Formula	Symmetry	System	Theory	Result
orthorhombic Ta2NbZrSi4	Pmmm	P = 3 GPa	DFT (PBEsol)	distance from silicon to the furthest atom in its first coordination sphere 3.010 Å; ΔV/V -1.752 %
orthorhombic Ta2Ti2Si3Ge	Pmm2	-	DFT (PBEsol)	distance from silicon to the furthest atom in its first coordination sphere 3.198 Å
orthorhombic TiSi	Cmmm	-	DFT (PBEsol)	distance from silicon to the furthest atom in its first coordination sphere 2.791 Å
orthorhombic Pt2MoSi3	Pmc2_1	-2.25% [001] uniaxial strain	DFT (PBE)	distance from silicon to the furthest atom in its first coordination sphere 2.704 Å; ⟨ε⊥⟩ 0.581 %
monoclinic WSiC2	Pm	+0.5% [010] uniaxial strain	DFT (PBE)	distance from silicon to the furthest atom in its first coordination sphere 1.989 Å; ⟨ε⊥⟩ -0.139 %
SiGe	Cm	-3% biaxial strain in the (010) plane	DFT (PBEsol)	distance from silicon to the furthest atom in its first coordination sphere 2.394 Å; out-of-plane strain ε⊥ for the (010) orientation 1.844 %
orthorhombic W3GeSi5	Fmm2	P = 8 GPa	DFT (r2SCAN)	distance from silicon to the furthest atom in its first coordination sphere 2.634 Å; ΔV/V -3.254 %
Ni4SiGe3	Cm	-1.6% uniaxial strain along [100]	DFT (PBEsol)	distance from silicon to the furthest atom in its first coordination sphere 2.385 Å; ⟨ε⊥⟩ 0.438 %
orthorhombic GeSi2N4	Imma	(001) biaxial strain, ε = -0.8%	DFT (PBE)	distance from silicon to the furthest atom in its first coordination sphere 1.914 Å; out-of-plane strain ε⊥ for the (001) orientation 0.587 %
Ni2GeSi	Pmc21	-1% biaxial strain in the (010) plane	DFT (PBE)	distance from silicon to the furthest atom in its first coordination sphere 2.748 Å; out-of-plane strain ε⊥ for the (010) orientation 0.985 %
monoclinic Ni2Hf2GeSi3	Pm	-1% [100] uniaxial strain	DFT (PBE)	distance from silicon to the furthest atom in its first coordination sphere 2.369 Å; ⟨ε⊥⟩ 0.357 %
orthorhombic ordered Hf0.25Ti0.75Si2	Amm2	-	DFT (PBEsol)	distance from silicon to the furthest atom in its first coordination sphere 3.116 Å
TaTi2VSi4	Pmm2	-	DFT (PBEsol)	distance from silicon to the furthest atom in its first coordination sphere 2.986 Å
monoclinic PtMoTi2Si4	Pm	P = 8 GPa	DFT (PBEsol)	distance from silicon to the furthest atom in its first coordination sphere 2.793 Å; ΔV/V -4.465 %
Sn2Si3	Imm2	-0.5% biaxial strain in the (100) plane	DFT (PBEsol)	distance from silicon to the furthest atom in its first coordination sphere 2.590 Å; out-of-plane strain ε⊥ for the (100) orientation 0.302 %
monoclinic ZrSi2N4	Pm	-2% [100] uniaxial strain	DFT (PBE)	distance from silicon to the furthest atom in its first coordination sphere 1.853 Å; ⟨ε⊥⟩ 0.437 %
monoclinic GaCuSiO4	Cc	(001) biaxial strain, ε = -1%	DFT (r2SCAN)	distance from silicon to the furthest atom in its first coordination sphere 1.687 Å; out-of-plane strain ε⊥ for the (001) orientation 0.672 %
monoclinic SnGe4Si7	Cm	+2.25% [010] uniaxial strain	DFT (r2SCAN)	distance from silicon to the furthest atom in its first coordination sphere 2.542 Å; ⟨ε⊥⟩ -0.440 %
ZrTiSi4	Amm2	+1% biaxial strain in the (001) plane	DFT (PBEsol)	distance from silicon to the furthest atom in its first coordination sphere 3.074 Å; out-of-plane strain ε⊥ for the (001) orientation -0.738 %
orthorhombic NiCeSi2	Cmcm	(001) biaxial strain, ε = -1%	DFT (PBE)	distance from silicon to the furthest atom in its first coordination sphere 2.408 Å; out-of-plane strain ε⊥ for the (001) orientation 0.678 %
monoclinic ordered Si0.5Ge0.5O2	P2_1	(001) biaxial strain, ε = +3%	DFT (PBE)	distance from silicon to the furthest atom in its first coordination sphere 1.639 Å; out-of-plane strain ε⊥ for the (001) orientation -1.277 %
monoclinic ZnSiO3	C2/m	+3% [010] uniaxial strain	DFT (PBE)	distance from silicon to the furthest atom in its first coordination sphere 2.022 Å; ⟨ε⊥⟩ -0.574 %
Si2N2O	Cmc21	+1.2% uniaxial strain along [100]	DFT (LDA)	distance from silicon to the furthest atom in its first coordination sphere 1.728 Å; ⟨ε⊥⟩ -0.272 %
monoclinic ordered W0.5Mo0.5Si2	P2	(010) biaxial strain, ε = -0.8%	DFT (PBEsol)	distance from silicon to the furthest atom in its first coordination sphere 2.677 Å; out-of-plane strain ε⊥ for the (010) orientation 0.407 %